Computed values

crystal, system, functional, remark, result
gas-phase reaction MgCl(SMe) → MgCl + SMe, -, r2SCAN-D4//PBE0-D3(BJ), not checked against measurements, bond dissociation enthalpy (BDE) at 298 K 291.9 kJ/mol
gas-phase reaction Ti(NMe2)2(OiPr)2 → Ti(NMe2)(OiPr)2 + NMe2, -, ωB97M(2)//PBE0-D3(BJ), not checked against measurements, bond dissociation enthalpy (BDE) at 298 K 312.4 kJ/mol
gas-phase reaction GeCl(OiPr)3 → Ge(OiPr)3 + Cl, -, r2SCAN-D4//PBE0-D3(BJ), -, bond dissociation enthalpy (BDE) at 298 K 400.7 kJ/mol
gas-phase reaction Mo(NtBu)2(NEt2)2 → Mo(NtBu)2(NEt2) + NEt2, -, PBE0-D3(BJ), not checked against measurements, bond dissociation enthalpy (BDE) at 298 K 305.7 kJ/mol; reaction entropy at 298 K and 1 bar 220 J/(mol K)
gas-phase reaction Sb(OtBu)3 → Sb(OtBu)2 + OtBu, -, ωB97M-V//PBE0-D3(BJ), not checked against measurements, "bond dissociation enthalpy (BDE) at 298 K 322.1 kJ/mol; ΔrG (298 K, 1 bar) 261 kJ/mol; ΔrG (500 K, 1 bar) 217 kJ/mol; ΔrG (700 K, 1 bar) 174 kJ/mol"
gas-phase reaction Mg(acac)2(NH2Me) → Mg(acac)2 + MeNH2, acac: acetylacetonato, r2SCAN-D4//PBE0-D3(BJ), not checked against measurements, bond dissociation enthalpy (BDE) at 298 K 62.8 kJ/mol
gas-phase reaction Se(tBu)2 → Se(tBu) + tBu, -, r2SCAN-D4//PBE0-D3(BJ), -, bond dissociation enthalpy (BDE) at 298 K 207.8 kJ/mol
the gas-phase reaction Ir(MeCp)(CO)2 → Ir(CO)2 + MeCp, -, CCSD(T)//PBE0-D3(BJ), not checked against measurements; spin-orbit coupling is treated only roughly, bond dissociation enthalpy (BDE) at 298 K 397.5 kJ/mol
gas-phase reaction WFCl5 → WFCl4 + Cl, -, PBE0-D3(BJ), -, bond dissociation enthalpy (BDE) at 298 K 222.0 kJ/mol; reaction entropy at 298 K and 1 bar 150 J/(mol K)
gas-phase reaction NbCl5(NH2Me) → NbCl5 + MeNH2, -, CCSD(T)//PBE0-D3(BJ), not checked against measurements, bond dissociation enthalpy (BDE) at 298 K 123.6 kJ/mol
the gas-phase reaction Ru(CO)4(thf) → Ru(CO)4 + THF, thf: tetrahydrofuran, r2SCAN-D4//PBE0-D3(BJ), this method missed its lab check, bond dissociation enthalpy (BDE) at 298 K 70.9 kJ/mol
the gas-phase reaction Zr(SiH3)(NMe2)3 → Zr(NMe2)3 + SiH3, -, r2SCAN-D4//PBE0-D3(BJ), not checked against measurements, bond dissociation enthalpy (BDE) at 298 K 262.8 kJ/mol
gas-phase reaction Ni(MeCp)(allyl) → Ni(allyl) + MeCp, -, CCSD(T)//PBE0-D3(BJ), not checked against measurements; a large T1 diagnostic, bond dissociation enthalpy (BDE) at 298 K 440.1 kJ/mol
gas-phase reaction TaCl2 → TaCl + Cl, -, CCSD(T)//PBE0-D3(BJ), a ground state's spin is unsure; spin-orbit coupling is treated only roughly; a large T1 diagnostic; the program warned about an electronic state, bond dissociation enthalpy (BDE) at 298 K 534.5 kJ/mol
the gas-phase reaction TiCpI3 → TiCpI2 + I, -, CCSD(T)//PBE0-D3(BJ), -, bond dissociation enthalpy (BDE) at 298 K 228.0 kJ/mol
gas-phase reaction MgCp2 → MgCp + Cp, -, ωB97M-V//PBE0-D3(BJ), not checked against measurements, "bond dissociation enthalpy (BDE) at 298 K 348.6 kJ/mol; ΔrG (298 K, 1 bar) 292 kJ/mol; ΔrG (500 K, 1 bar) 252 kJ/mol; ΔrG (700 K, 1 bar) 213 kJ/mol"